DFT results

[optB88-vdW//rev-vdW-DF2] N2H4* dissociation to NH2NH* + H* on CH2CHCH2/Ir(111) with 2.9 CH2CHCH2 species/nm², 1.03 nm² surface supercell (remark: the same calculation in rev-vdW-DF2 missed its lab check on clean surfaces' barriers; any barrier to entering the layer is left out): energy of the transition state relative to the gas-phase reactant = -0.33 eV
[RPBE//rev-vdW-DF2] reaction Ru(CH3)Cp(CO)2* → Ru(cyclo[CCHCHCHCH])(CH3)(CO)2* + H* on Ru(0001) precovered with 6.3 CH3 per nm², 1.59 nm² surface supercell (remark: the layer rearranges into a higher form than its reference, and a lower one may exist; the search may have missed a lower arrangement of the layer; any barrier to entering the layer is left out): energy of the transition state relative to the gas-phase reactant = 2.47 eV
[RPBE//rev-vdW-DF2] reaction Ru(Me-amd)2(CO)2* → Ru(Me-amd)(CO)2* + Me-amd* on Al-terminated RuAl(100) precovered with 1.9 CH3CH(CH2)CH3 per nm², 1.61 nm² cell, Me-amd: N,N'-dimethylacetamidinate (remark: the barrier may be far too high, as the path may not begin at the reactant's lowest pose; DFT didn't follow the whole path): energy of the transition state relative to the gas-phase reactant = 1.15 eV
[rev-vdW-DF2] RhH(PF3)4* dissociation into RhH(PF3)3* and PF3* on Rh(111) with 5.7 preadsorbed CO per nm², 1.57 nm² surface supercell (remark: this method missed its lab check on clean surfaces' barriers; any barrier to entering the layer is left out): energy of the transition state relative to the gas-phase reactant = -1.04 eV
[RPBE//rev-vdW-DF2] SiCl4* → SiCl3* + Cl* elementary reaction on Si-terminated PtSi ((011) facet, axes b < a < c) with an F precoverage of 5.1 per nm², 1.58 nm² surface supercell (remark: the surface itself rearranges; the layer rearranges into a higher form than its reference, and a lower one may exist): energy of the transition state relative to the gas-phase reactant = 2.77 eV, energy of the transition state less that on the clean surface, both relative to the gas = 1.74 eV
[RPBE//rev-vdW-DF2] reaction MoH2(EtCp)2* → MoH(EtCp)2* + H* on Mo(110) precovered with 9.1 NH per nm², 1.75 nm² surface supercell (remark: the layer has a lower arrangement that the search missed; the barrier may be far too high, as the path may not begin at the reactant's lowest pose): energy of the transition state relative to the gas-phase reactant = 1.12 eV, energy of the transition state less that on the clean surface, both relative to the gas = 3.08 eV
[r2SCAN+rVV10//rev-vdW-DF2] cleavage of Nb(CH3)3Cl2* into Nb(CH2)(CH3)2Cl2* + H* on a NbSi2(10-12) slab terminated by Si and pre-covered by 6.5 CH3 per nm², 1.53 nm² surface supercell (remark: the same calculation in rev-vdW-DF2 missed its lab check on clean surfaces' barriers; the barrier may be far too high, as the path may not begin at the reactant's lowest pose; the saddle has no imaginary mode on a rigid slab; the surface itself rearranges; the layer rearranges into a higher form than its reference, and a lower one may exist; may include a further rebuilding of the surface): energy of the transition state relative to the gas-phase reactant = 0.62 eV
[RPBE//rev-vdW-DF2] reaction Ru(Me-amd)2(CO)2* → Ru(Me-amd)(CO)2* + Me-amd* on Ru/Si-terminated CsCl-type RuSi(110), Me-amd: N,N'-dimethylacetamidinate (remark: the path may rise further; only an estimate, as no saddle converged): energy of the transition state relative to the gas-phase reactant = 1.91 eV
[rev-vdW-DF2] AlI3(ads) → AlI2(ads) + I(ads) on Al3Ti(110) (Al termination, Cl precoverage 10.0 nm⁻²), 1.4 nm² surface supercell (remark: this method missed its lab check on clean surfaces' barriers; the layer has a lower arrangement that the search missed; the surface itself rearranges; may include a further rebuilding of the surface): energy of the transition state relative to the gas-phase reactant = 0.48 eV
[rev-vdW-DF2] reaction Al(CH3)3* → Al(CH3)2* + CH3* on Al-terminated θ-CuAl2(001) precovered with 3.8 (Cp) per nm², 1.83 nm² surface supercell (remark: this method missed its lab check on clean surfaces' barriers; the barrier may be far too high, as the path may not begin at the reactant's lowest pose; the surface itself rearranges; the layer rearranges into a higher form than its reference, and a lower one may exist; the search may have missed a lower arrangement of the layer): energy of the transition state relative to the gas-phase reactant = 0.77 eV
[rev-vdW-DF2] the reaction Al(CH3)3* → Al(CH3)2* + CH3* on Al-terminated Al3Ta(110) precovered with 5.7 I per nm², 1.4 nm² cell (remark: this method missed its lab check on clean surfaces' barriers; any barrier to entering the layer is left out; only an estimate, as no saddle converged): energy of the transition state relative to the gas-phase reactant = -0.27 eV
[RPBE//rev-vdW-DF2] SiH2I2(ads) → SiH2I(ads) + I(ads) on Mo3Si(110) (Si termination, Br precoverage 7.4 nm⁻²), 1.35 nm² surface supercell (remark: the layer rearranges into a higher form than its reference, and a lower one may exist; any barrier to entering the layer is left out): energy of the transition state relative to the gas-phase reactant = 3.18 eV
[r2SCAN+rVV10//rev-vdW-DF2] SiCl3I* → SiCl2I* + Cl* on the Sc/Si-terminated ScSi(010) surface (lattice constants c < a < b) (remark: the same calculation in rev-vdW-DF2 missed its lab check; it probably has a faster way to split; only an estimate, as no saddle converged; a reactant or product has no intact minimum): energy of the transition state relative to the gas-phase reactant = -0.30 eV
[rev-vdW-DF2] reaction Co(iPr-dad)2* → Co(iPr-dad)* + iPr-dad* on Co/Si-terminated CoSi(100) precovered with 0.6 iPr-dad per nm², 1.56 nm² cell, iPr-dad: 1,4-diisopropyl-1,4-diazabutadiene (remark: this method missed its lab check on clean surfaces' barriers; close to its periodic image, so may depend on the cell's size; a lower path may have been missed; any barrier to entering the layer is left out; only an estimate, as no saddle converged): energy of the transition state relative to the gas-phase reactant = -0.03 eV
[RPBE//rev-vdW-DF2] reaction Hf(CH3)2Cp2* → Hf(cyclo[CCHCHCHCH])(CH3)2(Cp)* + H* on Hf/N-terminated HfN(100) (remark: the saddle has no imaginary mode on a rigid slab): energy of the transition state relative to the gas-phase reactant = 1.16 eV
[RPBE//rev-vdW-DF2] reaction Ni(EtCp)2* → Ni(EtCp)* + (EtCp)* on Al/Ni-terminated NiAl(110) precovered with 7.3 CH3 per nm², 1.64 nm² surface supercell (remark: the barrier may be too high, as the path starts above the reactants' lowest state; a lower path, on which other bonds change too, may exist): energy of the transition state relative to the gas-phase reactant = 4.13 eV
[rev-vdW-DF2] reaction IrF6* → IrF5* + F* on Si-terminated IrSi(011) (axes b < a < c) precovered with 7.6 CH3 per nm², 1.57 nm² surface supercell (remark: this method missed its lab check on clean surfaces' barriers; the layer rearranges into a higher form than its reference, and a lower one may exist; any barrier to entering the layer is left out): energy of the transition state relative to the gas-phase reactant = -2.75 eV
[r2SCAN+rVV10//rev-vdW-DF2] the reaction AlCl3* → AlCl2* + Cl* on Al/Sc-terminated Al3Sc(111) precovered with 10.3 Sc per nm², 1.16 nm² cell (remark: the same calculation in rev-vdW-DF2 missed its lab check on clean surfaces' barriers; the surface itself rearranges; may include the slab's own magnetism; the program warned about an electronic state): energy of the transition state relative to the gas-phase reactant = -4.12 eV, energy of the transition state less that on the clean surface, both relative to the gas = -2.40 eV
[r2SCAN+rVV10//rev-vdW-DF2] WO2Cl2(a) → WO2Cl(a) + Cl(a) on Si-terminated t-WSi2(112) predosed to a coverage of 12.1 O atoms/nm², 1.24 nm² surface supercell (remark: the same calculation in rev-vdW-DF2 missed its lab check on clean surfaces' barriers; the saddle has no imaginary mode on a rigid slab; the surface itself rearranges; the layer rearranges into a higher form than its reference, and a lower one may exist; may include a further rebuilding of the surface): energy of the transition state relative to the gas-phase reactant = -0.66 eV, energy of the transition state less that on the clean surface, both relative to the gas = 1.88 eV
[rev-vdW-DF2] the reaction Co(CO)3(NO)* → Co(CO)3* + NO* on Si-terminated CoSi2(111) precovered with 5.4 Co per nm², 1.12 nm² cell (remark: this method missed its lab check on clean surfaces' barriers): energy of the transition state relative to the gas-phase reactant = -2.04 eV
[optB88-vdW//rev-vdW-DF2] elementary step *SiH2Cl2 → *SiH2Cl + *Cl on Si-terminated C54-TiSi2(111) in the presence of 3.7 preadsorbed N(CH3)2 per nm², 1.36 nm² surface supercell (remark: the same calculation in rev-vdW-DF2 missed its lab check on clean surfaces' barriers; the layer rearranges into a higher form than its reference, and a lower one may exist; any barrier to entering the layer is left out): energy of the transition state relative to the gas-phase reactant = 0.58 eV
[rev-vdW-DF2] the reaction Ni(CH2CHCH2)2* → Ni(CH2CHCH2)(CH2CHCH)* + H* on Ni/Si-terminated NiSi(111) precovered with 7.8 Ni per nm², 1.16 nm² cell (remark: this method missed its lab check on clean surfaces' barriers; the barrier may be far too high, as the path may not begin at the reactant's lowest pose; a lower path, on which other bonds change too, may exist): energy of the transition state relative to the gas-phase reactant = -2.79 eV
[RPBE//rev-vdW-DF2] the reaction SiH3N(CH3)2* → SiH2N(CH3)2* + H* on Si-terminated MnP-type RhSi(011) (axes b < a < c) precovered with 7.6 Cl per nm², 1.58 nm² cell (remark: the layer rearranges into a higher form than its reference, and a lower one may exist): energy of the transition state relative to the gas-phase reactant = 1.34 eV, energy of the transition state less that on the clean surface, both relative to the gas = 1.89 eV
[rev-vdW-DF2] SiI3OCH3* → CH3O* + SiI3* on the Si-terminated HfSi(210) surface (b < c < a) (remark: this method missed its lab check; the path may rise further; it probably has a faster way to split; only an estimate, as no saddle converged): energy of the transition state relative to the gas-phase reactant = -2.52 eV